* Ba$_3$RuO$_6$ (P2$_1$/c): HSE calculated minimum vertical gap between the valence and conduction bands 1.33 eV
* Sr$_2$P$_4$O$_{12}$·6H$_2$O (P$\bar{1}$): r2SCAN+rVV10 magnetic moment per atom 0.00 μB/atom